HSE06 gives an Ag_Ge center in K2MnGeF6 [R-3] (sublattice concentration 1/4) (remark: doubtful: the cell's symmetry or starting geometry may have kept it from a lower structure) a calculated gap between filled and empty levels of 0.000 eV.

PBEsol predicts that Ge substituting for Sn in stannite Cu2HgSnSe4 [I-42m] (1 in 4) has a calculated gap between filled and empty levels of 0.000 eV.

r2SCAN+rVV10 gives a neutral C-on-S antisite (next to 6 Sc) in YSc3C2S2 [P3m1] (32-atom cell) a calculated gap between filled and empty levels of 0.000 eV.

LDA predicts that a neutral Zr-on-Tl antisite in TlCuZrSe3 [Cmcm] (36-atom cell) has a calculated gap between filled and empty levels of 0.000 eV.